First-principles data

α-Zr (P63/mmc), +3% biaxial strain in the (10-10) plane, other dimensions held by EAM (force field) => ΔE vs. the undeformed cell 34.31 meV per atom, average in-plane stress (tensile positive) 8.176 GPa
intermetallic CaCdAl (P-62m, no. 189) by AM05 => calculated bandgap 0.00 eV